Calculated properties

Stillinger-Weber (force field) predicts that wurtzite ZnSe (biaxially strained by +1.2% in the (10-10) plane) has a minimum optical phonon frequency ω_min at the Γ point (imaginary modes negative) of 79.81 cm⁻¹.
PET-MAD-S 1.6 (machine-learned potential) predicts that ZrTa2 (I4/mmm) (+3% uniaxial strain along [001], other dimensions held) has a minimum optical phonon frequency ω_min at the Γ point (imaginary modes negative) of 120.9 cm⁻¹.
PET-OMAD-S (machine-learned potential) gives TaNbCN (Cm, #8) a minimum optical phonon frequency ω_min at the Γ point (imaginary modes negative) of 187.9 cm⁻¹.
revTPSS gives ordered Sn0.5Si0.5O2 (Cmmm, #65) a minimum optical phonon frequency ω_min at the Γ point (imaginary modes negative) of 129.7 cm⁻¹.